Simulation summary

1. ordered Hf₀.₅Ti₀.₅NiSi (space group R3m, rhombohedral), (11-20) surface, 6.0 Å film: DFT (r2SCAN) nearest-neighbor distance averaged over all atoms 2.348 angstrom, height difference between the highest and lowest nuclei in the film 4.175 angstrom, minimum interatomic distance 2.299 angstrom